Within LAK on r2SCAN geometries, an O atom (bonded to 2 Ga and 1 Zn; 3.84 Å from the defect) at an O vacancy holding one H (charge -1; as H on metal; the missing O was bonded to 2 Ga and 1 Zn; nearest metals Ga at 1.7 Å, Ga at 1.8 Å, Zn at 3.1 Å, Zn at 3.3 Å and In at 3.4 Å) in underdense amorphous InGaZnO4 of density 5.24 g/cm³ (remark: such values missed their lab check; a learned potential made the glass; metals trap two of the electrons, and in HSE06 such forms are almost never as stable as charge +1) is found to have a NQCC C_Q for ¹⁷O of 4.69 MHz.